Computed values

Calculations on the Nb-Co-Ir compound NbCo2Ir [Fm-3m] with DFT-r2SCAN yield an enthalpy of formation of -0.14 eV atom⁻¹.
With r2SCAN+rVV10, we obtain for the yttrium copper indium oxide Y2CuInO5 [P3m1] an enthalpy of formation of -2.52 eV atom⁻¹.
Calculations on the Pt-Pd-Zn compound Pt5Pd2Zn [I4/mmm] (-1.2% (100) biaxial strain) with DFT-PBEsol yield a volume per atom of 14.5 Å³/atom.
With r2SCAN+rVV10, we obtain for the Cu-Sn compound CuSn4 [P3121] a volume per atom of 24.0 Å³/atom.
Calculations on SrHSeBr [P63mc] with AM05 yield an enthalpy of formation of -1.39 eV atom⁻¹.
Calculations on the yttrium copper oxide Y3CuO6 [P-1] with DFT-HSE06 yield a calculated bandgap energy of 2.21 eV.
Calculations on the sodium gold hafnium telluride NaAu3HfTe4 [P-43m] with DFT-HSE06 yield a volume per atom of 31.2 Å³/atom.
With DFT-r2SCAN, we obtain for Pb7S5Se2 [C2/m] a volume per atom of 27.4 Å³/atom.